HSE06 on r2SCAN geometries gives an O atom (bonded to 1 Ga and 3 Zn at 1.86 to 2.09 Å) in amorphous In-Ga-Zn-O (In:Ga:Zn = 1:1:4) (non-defective cell, melt-quench realization 4) (remark: such values missed their lab check; a learned potential made the glass) a ¹⁷O NMR quadrupolar coupling parameter C_Q of -3.27 MHz.
LAK on r2SCAN geometries predicts that an O atom (bonded to 4 In; 2.83 Å from the defect) at interstitial H (charge -1; as H on metal; nearest metals In at 1.8 Å, In at 2.0 Å, In at 2.8 Å, In at 3.0 Å and In at 3.4 Å) in amorphous In-Ga-Zn-O (In:Ga:Zn = 3:1:2) (remark: such values missed their lab check; a learned potential made the glass; usually not the lowest form at this charge; includes a lasting rearrangement of the glass; the sign means little, as η is near 1) has a ¹⁷O NMR quadrupolar coupling parameter C_Q of -2.32 MHz.
r²SCAN gives an O atom (bonded to 1 In, 1 Ga and 1 Zn; to 1 In, 1 Ga and 2 Zn without the defect; 3.25 Å from the defect) at interstitial H (charge -1; as a hydroxyl; nearest metals Ga at 2.4 Å, Zn at 2.6 Å, In at 2.8 Å, In at 2.9 Å and Ga at 3.2 Å) in amorphous In-Ga-Zn oxide (In:Ga:Zn = 1:4:1) (remark: such values missed their lab check; a learned potential made the glass; metals trap two of the electrons, and in HSE06 such forms are almost never as stable as charge +1) a ¹⁷O NMR quadrupolar coupling parameter C_Q of 4.93 MHz and a quadrupole asymmetry parameter η of 0.55.
LAK on r2SCAN geometries predicts that an O atom (bonded to 1 Ga and 3 Zn; 3.35 Å from the defect) at an O vacancy (charge +2; the missing O was bonded to 2 In and 1 Zn; nearest metals In at 2.2 Å, Zn at 2.5 Å, Ga at 2.9 Å, In at 3.4 Å and Zn at 3.5 Å) in melt-quenched amorphous InGaZnO4 (quench rate 3 K/ps) (remark: such values missed their lab check; a learned potential made the glass) has a ¹⁷O NMR quadrupolar coupling parameter C_Q of 2.82 MHz.